Calculated properties

## V2CdCl6 (space group No. 12), 2D form, 2 layers
HSE06 results
remark: not the ground state; doubtful
hole mass (harmonic mean over directions): 5.411 m_e

## Y2SnTe4 (space group No. 12)
r2SCAN+D3(BJ)-ATM results
hole mass (harmonic mean over directions): 0.619 m_e

## RbK2Br3 (space group No. 164)
LDA results
hole mass (harmonic mean over directions): 1.058 m_e

## Al2B4AsP3Sb2 (space group Cm)
GGA-PBEsol results
hole mass (harmonic mean over directions): 0.281 m_e
shear modulus (Hill average): 73.23 GPa
Young's modulus (Hill average): 178.1 GPa
highest zone-centre vibration of the computed cell: 704.3 cm⁻¹
energy of mixing from AlB2P2Sb and AlB2As2Sb in the P3m1 structure: -23.14 meV/atom
Poisson's ratio (Hill average): 0.216

## Sb6S2Te7 (space group No. 12)
GGA-PBEsol results
remark: doubtful: the gap is so narrow that the bands may be inverted
hole mass (harmonic mean over directions): 0.569 m_e

## LaBiPbSnO6 (space group No. 146)
mBJ results
remark: doubtful
hole mass (harmonic mean over directions): 3.823 m_e

## Li2YO6I (space group No. 148)
HISS results
remark: doubtful
hole mass (harmonic mean over directions): 2.898 m_e

## Tl2MnCl2Br4 (space group No. 139)
HSE06 results
remark: doubtful
hole mass (harmonic mean over directions): 1.089 m_e

## Mg2PbF6 (space group No. 162)
GGA-PBEsol results
remark: doubtful
hole mass (harmonic mean over directions): 1.202 m_e

## Ca4Po3Te (space group No. 221)
WC results
hole mass (harmonic mean over directions): 0.238 m_e

## Cd6Se4TeS (space group No. 21)
GGA-PBEsol results
remark: doubtful: it relaxed to a cell whose proportions differ from the given one's by over 8%
hole mass (harmonic mean over directions): 0.165 m_e
shear modulus (Hill average): 15.28 GPa
Young's modulus (Hill average): 41.70 GPa
highest zone-centre vibration of the computed cell: 265.1 cm⁻¹
energy of mixing from Cd3Se2Te and Cd3Se2S in the I-4m2 structure: 1.679 meV/atom
Poisson's ratio (Hill average): 0.365

## PtTeSe4 (space group No. 2), 2D form, 2 layers
TM results
remark: doubtful
hole mass (harmonic mean over directions): 0.654 m_e

## LaTaN2O (space group No. 26)
GGA-PBEsol results
remark: doubtful
hole mass (harmonic mean over directions): 1.481 m_e

## silver zinc phosphate (space group No. 82)
LDA results
remark: doubtful
hole mass (harmonic mean over directions): 4.122 m_e

## Mg2HgZnSeS3 (space group No. 8)
GGA-PBEsol results
hole mass (harmonic mean over directions): 0.393 m_e
shear modulus (Hill average): 19.60 GPa
Young's modulus (Hill average): 53.04 GPa
highest zone-centre vibration of the computed cell: 345.4 cm⁻¹
energy of mixing from Mg2HgZnSe4 and Mg2HgZnS4 in the I-42m structure: 3.498 meV/atom
Poisson's ratio (Hill average): 0.353

## Y3GaCu4O8 (space group No. 12)
GGA-PBEsol results
remark: doubtful
hole mass (harmonic mean over directions): 3.844 m_e

## LiScI4 (space group No. 12), 2D form, 4 layers
r2SCAN+D3(BJ) results
remark: doubtful
hole mass (harmonic mean over directions): 0.706 m_e

## Li4ZrTiO6 (space group No. 5)
GGA-PBEsol results
remark: doubtful
hole mass (harmonic mean over directions): 1.236 m_e

## Cu4Zn2SnGeSe8 (space group No. 38)
AK13 results
remark: doubtful: the gap is so narrow that the bands may be inverted
hole mass (harmonic mean over directions): 0.238 m_e

## W2MoSe4Te2 (space group No. 8)
r2SCAN+D3(BJ) results
hole mass (harmonic mean over directions): 0.951 m_e

## Ta2Cr2O11 (space group No. 166), 2D form, 2 layers
rVV10 results
remark: doubtful
hole mass (harmonic mean over directions): 1.546 m_e

## CsPdBr3 (space group No. 12)
GGA-PBEsol results
hole mass (harmonic mean over directions): 1.978 m_e
shear modulus (Hill average): 3.55 GPa
Young's modulus (Hill average): 9.39 GPa
Poisson's ratio (Hill average): 0.322
longitudinal speed of sound in a polycrystal: 1.746 km/s

## GaAl3P2Sb2 (space group No. 8)
GGA-PBEsol results
hole mass (harmonic mean over directions): 0.188 m_e
shear modulus (Hill average): 36.37 GPa
Young's modulus (Hill average): 92.18 GPa
highest zone-centre vibration of the computed cell: 412.3 cm⁻¹
Poisson's ratio (Hill average): 0.267
Vickers hardness (empirical estimate): 5.493 GPa

## strontium thioaluminate (space group No. 97)
MS1 results
hole mass (harmonic mean over directions): 1.445 m_e